Computed values

MgPdTeO6 (P321, trigonal) was studied in DFT-r2SCAN, where its crystallographic density D_x equals 5.97 g/cm^3, its decomposition energy ΔE_d (compound minus competing phases) equals -14 meV atom⁻¹ and its atomization energy per atom equals 4.14 eV/atom.
Hf2BC (Cmcm) was studied in DFT-r2SCAN, where its crystallographic density D_x equals 12.28 g/cm^3, its decomposition energy ΔE_d (compound minus competing phases) equals 45 meV atom⁻¹, its atomization energy per atom equals 7.57 eV/atom and its total density of states (TDOS) at E_F equals 0.27 per eV per atom.
CsLa2Te3 (P63/mmc, hexagonal) was studied in r²SCAN+rVV10, where its crystallographic density D_x equals 5.58 g/cm^3, its decomposition energy ΔE_d (compound minus competing phases) equals 9 meV atom⁻¹, its atomization energy per atom equals 4.57 eV/atom and its total density of states (TDOS) at E_F equals 0.34 per eV per atom.
Within DFT-r2SCAN, FeNi2Zn (Pmma, orthorhombic) is found to have a crystallographic density D_x of 8.59 g/cm^3, a decomposition energy ΔE_d (compound minus competing phases) of 50 meV atom⁻¹, an atomization energy per atom of 3.99 eV/atom and a total density of states (TDOS) at E_F of 0.48 per eV per atom.
Within DFT-r2SCAN, K6TaNb5O18 (Pmm2, orthorhombic) is found to have a crystallographic density D_x of 5.00 g/cm^3, a decomposition energy ΔE_d (compound minus competing phases) of 2 meV atom⁻¹ and an atomization energy per atom of 6.01 eV/atom.
Within vdW-DF3-opt2, YGeTe (P-3m1, trigonal) is found to have a crystallographic density D_x of 5.67 g/cm^3, a decomposition energy ΔE_d (compound minus competing phases) of 172 meV atom⁻¹ and a total density of states (TDOS) at E_F of 0.21 per eV per atom.
Within DFT-r2SCAN, Y4Ni3Ge (Pmm2, orthorhombic) is found to have a crystallographic density D_x of 5.99 g/cm^3, a decomposition energy ΔE_d (compound minus competing phases) of 39 meV atom⁻¹, an atomization energy per atom of 4.82 eV/atom and a total density of states (TDOS) at E_F of 0.72 per eV per atom.
CsTh6Al9Si7As2 (P-6m2, hexagonal) was studied in DFT-r2SCAN, where its crystallographic density D_x equals 6.22 g/cm^3, its decomposition energy ΔE_d (compound minus competing phases) equals 39 meV atom⁻¹, its atomization energy per atom equals 4.82 eV/atom and its total density of states (TDOS) at E_F equals 0.59 per eV per atom.
Within DFT-r2SCAN, Al23GeB8N32 (P1, triclinic) is found to have a crystallographic density D_x of 3.29 g/cm^3 and an atomization energy per atom of 5.80 eV/atom.
Within DFT-r2SCAN, NaCaAu2As2 (P-6m2, hexagonal) is found to have a crystallographic density D_x of 7.35 g/cm^3, an atomization energy per atom of 3.30 eV/atom and a total density of states (TDOS) at E_F of 0.32 per eV per atom.
Cu6AgAu5 (C2/m, monoclinic) was studied in DFT-r2SCAN, where its crystallographic density D_x equals 14.05 g/cm^3, its decomposition energy ΔE_d (compound minus competing phases) equals 22 meV atom⁻¹, its atomization energy per atom equals 3.65 eV/atom and its total density of states (TDOS) at E_F equals 0.29 per eV per atom.
CuCo7As16O48 (C2/m, monoclinic) was studied in r²SCAN+U, where its crystallographic density D_x equals 5.68 g/cm^3 and its decomposition energy ΔE_d (compound minus competing phases) equals 1 meV atom⁻¹.
V3O7 (C2/m) was studied in DFT-r2SCAN, where its crystallographic density D_x equals 3.78 g/cm^3, its decomposition energy ΔE_d (compound minus competing phases) equals 19 meV atom⁻¹, its atomization energy per atom equals 5.90 eV/atom and its total density of states (TDOS) at E_F equals 0.11 per eV per atom. Experiment gives V3O7 (C2/c) a density of 3.61 g/cm³.
Sc3HfCN4 (Cmmm) was studied in DFT-r2SCAN, where its crystallographic density D_x equals 5.07 g/cm^3, its decomposition energy ΔE_d (compound minus competing phases) equals 287 meV atom⁻¹ and its atomization energy per atom equals 6.68 eV/atom.
Within DFT (LDA), Ac2Pd6Si (Pmmn, orthorhombic) is found to have a crystallographic density D_x of 11.16 g/cm^3, a decomposition energy ΔE_d (compound minus competing phases) of -22 meV atom⁻¹ and a total density of states (TDOS) at E_F of 0.30 per eV per atom.
Ti7Ru3Pt6N3 (Pm-3m, cubic) was studied in DFT-r2SCAN, where its crystallographic density D_x equals 12.24 g/cm^3, its decomposition energy ΔE_d (compound minus competing phases) equals 37 meV atom⁻¹, its atomization energy per atom equals 6.42 eV/atom and its total density of states (TDOS) at E_F equals 0.25 per eV per atom.